Calculated properties

We ran r2SCAN + one-dimensional multiphonon theory with HSE06 coupling on Au on Ga's site in β-Ga2O3 (C2/m) (on the Ga site with 6 O neighbours at a mean 2.00 Å, net spin 0 μB at charge +2 and 1 μB at charge +1) (remark: the host also self-traps holes; the repulsion is overstated; such values missed their lab check badly, and real capture can be far faster) and found that its hole-capture cross section of the +1 charge state at 300 K, direct multiphonon process is 9e-21 cm².
When a complex of N on the O site and Al on the Sn site in rutile tin dioxide (charge -1, spin 1/2, about C2v symmetry, nucleus: N with 1 Al at 2.03 Å and 2 Sn at 2.11 Å, part of the defect and with the most spin) is calculated with r2SCAN on HSE06 geometries (remark: in a test radical the isotropic part was over 25% off the all-electron value), the a_iso(¹⁴N) is 55.8 MHz and the axial part b of the ¹⁴N hyperfine interaction (A∥ = a_iso + 2b) is 41.1 MHz.
We ran DD-PBE0 on HSE06 geometries on a complex of a H interstitial and a H interstitial in zircon (ZrSiO4) (charge -1, spin 1/2, about C1 symmetry, nucleus: Zr with 8 O at 2.19 to 2.33 Å and 1 H at 2.31 Å, with the most spin) (remark: hardly checked against measurements for such a metal; this charge is never the stable one; much of the isotropic part may be the PAW potential's error; the isotropic part is numerically unsure by about 3 MHz; the orbital term is left out, and may be large; the isotropic part lacks core polarization) and found that its isotropic ⁹¹Zr HFCC is 137 MHz.
When the band of the Si-O stretch of OH bonded to Si (mixed with the bend of OH bonded to Si; motion of the slab's own bonds; the lower in wavenumber of 2 such; 3 modes per cell) at the reacting site before the step O-SiMe3* + [AlMe2(OiPr)]2 → O-Al2Me3(OiPr)2* + SiMe4 (earlier: SiMe3(NMe2) binds at O-H and loses NMe2 as HNMe2) on OH-terminated α-cristobalite SiO2(101) with 4.9 single Si-OH groups per nm² (slab model with a cell area of 1.6 nm²) is calculated with rev-vdW-DF2, the ⟨d⟩ of the stretching bonds is 1.644 Å.
We ran transition-state theory with Eckart tunneling on r2SCAN-D4//ωB97X-D3(BJ) on the gas-phase ligand exchange RhCl3 + Si(CH3)3(N(CH3)2) → Rh(N(CH3)2)Cl2 + SiCl(CH3)3 (remark: not checked against measurements; in ωB97M-V at 300 °C it's limited by collisions, so only an upper bound; a ground state's spin is unsure; needs a change of spin, so may be far slower; overstated, as the saddle lies below the reactants) and found that its log10 of the high-pressure-limit rate constant (cm³ molecule⁻¹ s⁻¹) for the singlet pathway at 100 °C is -9.6, its log10 of the high-pressure-limit rate constant (cm³ molecule⁻¹ s⁻¹) for the singlet pathway at 200 °C is -9.5, its log10 of the high-pressure-limit rate constant (cm³ molecule⁻¹ s⁻¹) for the singlet pathway at 300 °C is -9.6 and its log10 of the high-pressure-limit rate constant (cm³ molecule⁻¹ s⁻¹) for the singlet pathway at 400 °C is -10.0.
We ran B3LYP-D4/C-PCM on the intermediate in the aqueous cleavage of the Sn-O bond of Sn(CH3)(OH)2-OSn(OH)2CH3 (a cluster model of a tin-oxo resist) by NH3 (3 further explicit waters, etchant at 1 mol/L, a path on which the metal first binds the new group; at this point: with the bond whole and a new group other than water on the metal) and found that its d(Sn–O) for the bond to the leaving group is 2.168 Å, its d(Sn–N) of the new bond is 2.300 Å and its entering group–reaction centre–leaving group bond angle is 170 °.
We ran RPBE on r2SCAN geometries on In migration by the vacancy mechanism in NbN (P-6m2) (on N's site, paired with a vacancy of N) (remark: not checked against measurements) and found that its solute–vacancy binding enthalpy at 0 K (positive when the pair is bound) is 0.65 eV.
When a complex of a vacancy and an Al substitutional in cubic diamond (carbon) (charge 0, spin 1/2, about Cs symmetry, nucleus: C with 3 C at 1.51 to 1.52 Å and 1 Al at 2.06 Å, 2.73 Å from the atom with the most spin, mean of 2 alike) is calculated with DD-PBE0 on HSE06 geometries, the isotropic ¹³C hyperfine coupling constant is 58.9 MHz, the ¹³C anisotropic hyperfine parameter b (A∥ = a + 2b) is 21.3 MHz and the Voronoi atomic spin population ρ is 0.188 electrons.